Computed values

Compound & Space group & System & Functional & Remark & Result \\
\hline
Al$_3$As$_2$Ga$_3$N$_4$ & P3m1 & - & PBEsol & - & average DOS within approximately ±0.4 eV of the Fermi level 0.148 states/eV per atom \\
BiCCaN & R3m & - & PBEsol & without LO-TO splitting & maximum zone-center phonon frequency (no LO-TO splitting) 1684 cm⁻¹ \\
4H-ZnS & P63mc & +0.8% biaxial strain in the (0001) plane & Stillinger-Weber (force field) & - & strain energy E$_s$ 0.736 meV/atom; mean in-plane stress σ$_∥$ (positive = tensile) 0.739 GPa \\
LiPF6 & R-3 & - & r2SCAN & - & calculated minimum direct energy gap 9.070 eV \\
HfReS3Se & P3m1 & - & PBE+D3(BJ) & - & ΔH$_f$ -0.80 eV atom⁻¹ \\
Co$_3$FeNi$_3$Pt & P-4m2 & uniaxial [001] strain of -0.8% & PBEsol & - & average volume per atom 11.1 Å^3/atom \\
GePbSn$_2$ & Pmm2 & - & SevenNet-0 (machine-learned potential) & - & bulk modulus B 35 GPa \\
AuGaSSe & Cm & -0.5% (001) biaxial strain & r²SCAN+D3(BJ) & - & cell length a 10.12 angstrom; b lattice parameter 4.321 angstrom; unit-cell parameter c 4.084 angstrom; mass density 7.047 g/cm3; mean nearest-neighbour distance 2.377 angstrom; shortest Ga–neighbor distance in the first coordination shell 2.320 angstrom \\
CGe$_2$Si$_2$Sn & I-4m2 & - & RPBE & doubtful & average DOS within approximately ±0.2 eV of the Fermi level 0.282 states/eV per atom \\
Ag$_2$CuPb & P-6m2 & pressurized to 4 GPa & PBE & - & average volume per atom 19.0 Å^3/atom \\
PZT 50/50 & P4mm & - & HSE06 & - & calculated bandgap energy 3.51 eV \\
Ba$_3$O$_9$SnZr$_2$ & P-3m1 & - & rSCAN & - & average volume per atom 14.5 Å^3/atom \\
AlN$_2$Sc & C2/m & +1.6% (010) biaxial strain & CHGNet 0.3.0 (machine-learned potential) & - & strain energy E$_s$ 5.857 meV/atom; mean in-plane stress σ$_∥$ (positive = tensile) 5.723 GPa \\
LaLuO3 & P3m1 & +1.2% biaxial strain in the (0001) plane & PBE & - & average volume per atom 14.9 Å^3/atom \\
YCd3 & Fm-3m & at 1 GPa & PBEsol & - & average DOS within approximately ±0.2 eV of the Fermi level 0.319 states/eV per atom; mean Fermi speed 8.429 10⁵ m/s \\
B$_2$PSb & R3m & pressurized to 8 GPa & r2SCAN & - & cell length a 3.402 angstrom; unit-cell parameter c 16.77 angstrom; mass density 5.169 g/cm3; mean nearest-neighbour distance 1.999 angstrom; mean distance between the boron site and the 4 closest atoms 2.090 angstrom \\
C$_2$Hf$_4$PbZn & P-6m2 & - & MACE-MPA-0 (machine-learned potential) & - & ΔH$_f$ -0.65 eV atom⁻¹ \\
CdCl$_4$Mn & - & free-standing 2D crystal, uniaxial strain of +2% in the sheet plane, transverse to the shortest primitive vector, no Poisson relaxation & PBE+U & - & E$_{vac}$ − E$_{VBM}$ 7.27 eV \\
α-sodium disulfide & P-62m & - & PBE+D3(BJ) & - & calculated bandgap energy 0.85 eV \\
As$_2$BaCoFe & I-4m2 & +2% (001) biaxial strain & PBE & - & calculated bandgap energy 0.00 eV \\
WMo3Te8 & Pmm2 & +2% uniaxial strain along [100], other dimensions held & rev-vdW-DF2 & - & directionally averaged hole effective mass (harmonic mean) 1.404 m0; uniaxial stress (tension positive) 2.334 GPa \\
ScCuOTe & Pmm2 & +2% biaxial strain in the (001) plane & PBEsol & without LO-TO splitting & maximum zone-center phonon frequency (no LO-TO splitting) 341 cm⁻¹ \\
Cr$_2$SbTe & P-6m2 & +2.4% (0001) biaxial strain & AM05 & - & average DOS within approximately ±0.2 eV of the Fermi level 0.599 states/eV per atom; mean Fermi speed 4.134 10⁵ m/s; spin polarisation near the Fermi level 31.07 %; maximum spin magnetic moment on a single atom 2.911 Bohr magnetons; strain energy E$_s$ 10.81 meV/atom; mean in-plane stress σ$_∥$ (positive = tensile) 3.517 GPa \\
SnGeSb4Se8 & Cm & -1.5% biaxial strain in the (010) plane & PET-OMat-S (machine-learned potential) & - & average volume per atom 28.6 Å^3/atom \\